DFT results

[hybrid DFT (HSE06)] SiB₂O₅ [C2]: calculated Eg^dir = 7.81 eV, density = 1.84 g cm⁻³, E_compound − E_competing phases = 10 meV per atom